Computed values

formula; case; functional; remark; result
bare Pt(111); "surface Pt atom (bonded to 9 Pt, and to Cl and Hf of the adsorbate; 0.1 Å above the adsorbate-free surface's top heavy atom) beside intact adsorbed HfCl4, coverage 0.94 per nm²"; PBEsol ΔSCF on r²SCAN+rVV10 geometries; its lab check passed, but had no case like this; "Pt 4f7/2 core-level binding energy relative to EF (calibrated against one experimental peak) 70.95 eV; ΔEB(Pt 4f7/2) relative to the substrate line -0.11 eV"
uncovered (110) face of tungsten; Pt atom (bonded to 4 C, and to 4 W of the surface) of intact adsorbed Pt(MeCp)Me3, adsorbate coverage of 0.88 per nm²; PBEsol ΔSCF on r²SCAN+rVV10 geometries; "its lab check passed, but had no case like this; partly dissociated, with a bond stretched by over 18%; its calibration, in a metal, may not carry over; at best metastable, as a reacted form is lower; less sure for a transition metal in a compound"; Pt 4f7/2 core-level binding energy relative to EF (calibrated against one experimental peak) 72.79 eV
clean (0001) surface of β-Si3N4; "Pt atom (in C8H12Pt; bonded to 3 C, and to N of the surface) of reacted Pt(MeCp)Me3 (split into C9H15Pt (on N and Si) and H (on N)), adsorbate coverage of 0.67 per nm²"; PBEsol ΔSCF on r²SCAN+rVV10 geometries; "its lab check passed, but had no case like this; the surface is metastable, as it has a lower form; its calibration, in a metal, may not carry over; other products may be lower; less sure for a transition metal in a compound"; Pt 4f7/2 binding energy (referenced to the vacuum level of the adsorbate-free surface, calibrated to one measured line) 78.62 eV
uncovered (111) face of rhodium; Pt atom (bonded to 4 C, and to 3 Rh of the surface) of intact adsorbed Pt(MeCp)Me3, adsorbate coverage of 1.01 per nm²; PBEsol ΔSCF on r²SCAN+rVV10 geometries; "its lab check passed, but had no case like this; partly dissociated, with a bond stretched by over 18%; its calibration, in a metal, may not carry over; less sure for a transition metal in a compound"; Pt 4f7/2 core-level binding energy relative to EF (calibrated against one experimental peak) 72.25 eV